crystal; symmetry; method; calculated lowest direct band-gap energy E_dir [eV]
hexagonal C2SiTi; P6_3mc; PBE; 1.223